First-principles data

formula  space group  case  functional  remark  result  experiment
As₂Co₂La  #69  -  hybrid DFT (HSE06)  -  calculated E_gap 0.00 eV  -
AsInSeZn  #160  +1% equibiaxial strain in (0001), other strain components zero  hybrid DFT (HSE06)  -  average distance from each atom to its closest neighbor 2.523 Å; minimum first-shell distance around As 2.455 Å; first-shell As bond distance (max.) 2.602 Å  -
C40 TaGe2  P6422  -  DFT (r2SCAN)  without LO-TO splitting  highest-frequency Γ mode without LO–TO splitting 252 cm⁻¹  -
BiHS₂  #12  -  r²SCAN+D3(BJ)  -  average electron effective mass 0.26 m₀  -
chalcopyrite ZnSiP2  I-42d  -3% uniaxial strain along [110]  DFT (r2SCAN)  -  lattice parameter a 5.298 Å; cell length c 10.61 Å; volumetric mass density 3.469 g/cm3; average distance from each atom to its closest neighbor 2.264 Å; minimum first-shell distance around P 2.240 Å; first-shell P bond distance (max.) 2.354 Å  unstrained ZnSiP2 (I-42d): density 3.39 g/cm³ (X-ray); unstrained ZnSiP2 (chalcopyrite, I-42d): a = 5.401 Å (298 K)
CsPZn  #187  -  PET-OMat-S+D3(BJ) (machine-learned potential)  -  Hill shear modulus 20.94 GPa; Young's modulus (Voigt–Reuss–Hill average) 52.72 GPa; single-crystal elastic constant C11 92.85 GPa; single-crystal elastic constant C12 31.12 GPa; single-crystal elastic constant C13 8.58 GPa; single-crystal elastic constant C33 60.04 GPa  -
PdZn₂Zr₃  #99  -  MACE-MPA-0 (machine-learned potential)  -  incompressibility 104 GPa  -
AuHfNi₄  #216  -  HISS  -  incompressibility 211 GPa  -
AlSc₂Zn  #123  -  DFT (PBEsol)  -  Debye temperature Θ_D from the average sound velocity 430.8 K  -
I₆Li₂Zr  #148  -  rVV10  -  harmonic average of the effective mass of holes over crystal directions 0.544 m₀; Hill shear modulus 9.70 GPa; Young's modulus (Voigt–Reuss–Hill average) 24.55 GPa; single-crystal elastic constant C11 36.39 GPa; single-crystal elastic constant C12 12.06 GPa  -
LiLuNiSn  #216  -1% biaxial strain parallel to (001)  SevenNet-l3i5 (machine-learned potential)  -  E_strained − E_unstrained 1.229 meV atom⁻¹; mean in-plane stress (negative in compression) -1.172 GPa  -
F₆RbTa  #225  +2% axial strain in the [111] direction  vdW-DF-C09  -  E_strained − E_unstrained -0.053 meV atom⁻¹; uniaxial stress (+ tensile, − compressive) -0.018 GPa  -
CGa₂  #164  -  DFT-LDA  -  electronic DOS in a window of about ±0.2 eV centered on the Fermi energy 0.189 states/eV per atom; mean carrier speed at the Fermi energy 9.016 10⁵ m/s  -
C₂V₂Zr  #166  -  DFT-LDA  -  V/N 11.4 Å³ per atom  -
BaCu₂Ge₂La  #164  -  MS2  doubtful: it includes the strain energy of another functional's geometry  heat of formation -0.52 eV per atom  -
CuMo₃  #223  -  MACE-MPA-0 (machine-learned potential)  -  V/N 15.1 Å³ per atom  -
Ca₄PdPt  #12  -  hybrid DFT (HSE06)  -  calculated E_gap 0.00 eV  -
CaO4Br2  Ccce  -  BLYP+D3(BJ)  -  static relative permittivity 7.0  -
AgF₆Fr₂Ga  #225  -  DFT (r2SCAN)  -  V/N 17.6 Å³ per atom  -
BaCaSe₄Sr₂  #65  +1.5% equibiaxial strain in (010), other strain components zero  DFT (r2SCAN)  -  calculated E_gap 2.52 eV  -
ScNiAs  F-43m  -1.5% biaxial strain in the (001) plane, other dimensions held  hybrid DFT (HSE06)  -  calculated E_gap 0.70 eV  -
Ba₂OS₃Ti  #71  -  MACE-MPA-0 (machine-learned potential)  -  Hill shear modulus 30.97 GPa; Young's modulus (Voigt–Reuss–Hill average) 79.24 GPa; polycrystalline Poisson's ratio ν (Hill average) 0.279; longitudinal sound speed in the polycrystalline material 4.765 km/s; transverse acoustic velocity v_T in polycrystalline form 2.636 km/s; Debye temperature Θ_D from the average sound velocity 306.8 K  -
AsCdP₃Sn₂Zn  #1  +1% biaxial strain parallel to (001)  DFT (PBEsol)  without LO-TO splitting  highest-frequency Γ mode without LO–TO splitting 333 cm⁻¹  -
WPtCu  P4/nmm  +2% biaxial strain in the (110) plane, other dimensions held  HISS+SOC  -  calculated E_gap 0.00 eV  -
MgLuY  I4mm  -  BEEF-vdW  -  V/N 28.2 Å³ per atom  -
In₂TiZn  #123  with the lattice vectors of ScZnIn₂  DFT (PBEsol)  -  ρλ figure of merit for c-axis transport 17.52 10⁻¹⁶ Ω m²  -
BaC₄N₄PbS₄  #5  -  DFT (r2SCAN)  -  highest Γ-point phonon frequency of the simulation cell 2089 cm⁻¹; excess enthalpy over a mechanical mixture of C2/c PbC₂N₂S₂ and C2/c BaC₂N₂S₂ 5.485 meV atom⁻¹  -
AlOPTe₃  #1  -  DFT (r2SCAN)  -  average electron effective mass 0.62 m₀  -
Hf₂NSc  #194  -  r²SCAN+SOC  -  V/N 17.6 Å³ per atom  -
Cl₆InLaLiNa  #146  -  PET-OMAD-S (machine-learned potential)  -  single-crystal elastic constant C11 7.69 GPa; single-crystal elastic constant C12 29.33 GPa; single-crystal elastic constant C13 10.86 GPa; single-crystal elastic constant C33 22.43 GPa; single-crystal elastic constant C44 -5.92 GPa; highest Γ-point phonon frequency of the simulation cell 232.6 cm⁻¹  -
NbBSe  R-3m  -  rVV10  -  V/N 15.5 Å³ per atom  -
Al₂Ga₂NP₃  #156  -  hybrid DFT (HSE06)  doubtful: it includes the strain energy of another functional's geometry  heat of formation -0.47 eV per atom  -